Computed values

## tetragonal Nb2VSi2 in No. 127, C(i)^{×}, 30 atoms per supercell, pure elements as reference
DFT (r2SCAN) results
formation enthalpy: 0.0 eV